Computed values

When monoclinic Al8Au3Y3 (C2/m) is calculated with r2SCAN, the mean Bader atomic volume of yttrium is 15.9 Å3, the mean Bader atomic volume of gold is 33.1 Å3 and the mean Bader atomic volume of aluminum is 14.9 Å3.
We ran r2SCAN+rVV10 on rhombohedral CuBa (R-3m) and found that its imaginary part of the interband dielectric function at 0.5 eV is 54, its imaginary part of the interband dielectric function at 0.75 eV is 33, its imaginary part of the interband dielectric function at 1 eV is 22, its imaginary part of the interband dielectric function at 1.25 eV is 17, its imaginary part of the interband dielectric function at 1.5 eV is 20 and its imaginary part of the interband dielectric function at 2 eV is 7.3.
When Ba2Pd5Si4 (Cmce) is calculated with r2SCAN, the principal component of the electric field gradient at the barium site is 13.7 ×10²¹ V/m², the EFG asymmetry parameter η at the Ba site is 0.96, the modulus of the barium nuclear quadrupole coupling e²Qq/h is 78.2 MHz, the highest NQR transition frequency for Ba is 44.7 MHz, the principal component of the electric field gradient at the silicon site is 2.77 ×10²¹ V/m² and the EFG asymmetry parameter η at the Si site is 0.43.
When LuB12H12 (C2/c) is calculated with r2SCAN, the density-of-states mass m_d* for holes is 8.2 m₀ and the N_v at 300 K is 5.9e+20 cm⁻³.
We ran r2SCAN+U on monoclinic W2MgBa3O9 (C2) and found that its avg. Bader charge (Ba) is 1.58 e, its avg. Bader charge (Mg) is 1.77 e, its avg. Bader charge (W) is 2.80 e and its avg. Bader charge (O) is -1.35 e.
When monoclinic Sr3LaC2N4F5 (Cm) is calculated with HSE06, the calculated smallest direct gap is 5.65 eV and the calculated energy gap including spin-orbit interaction is 5.46 eV.
We ran r2SCAN on hexagonal Mo2Cs3O7Br (P6_3/mmc) and found that its mean Bader atomic volume of cesium is 34.3 Å3, its mean Bader atomic volume of molybdenum is 11.4 Å3, its mean Bader atomic volume of oxygen is 18.5 Å3 and its mean Bader atomic volume of bromine is 42.0 Å3.
When tetragonal CuCoLa2 (P4/mmm) is calculated with r2SCAN, the principal component of the electric field gradient at the lanthanum site is -1.35 ×10²¹ V/m², the EFG asymmetry parameter η at the La site is 0.00, the modulus of the lanthanum nuclear quadrupole coupling e²Qq/h is 6.71 MHz, the highest NQR transition frequency for La is 1.44 MHz, the principal component of the electric field gradient at the cobalt site is -0.40 ×10²¹ V/m² and the EFG asymmetry parameter η at the Co site is 0.00.